monoclinic lanthanum yttrium iron silicide (La$_2$YFe$_3$Si$_6$) (C2/m) by r2SCAN meta-GGA → mean distance from Fe to its 6 nearest neighbours 2.331 Å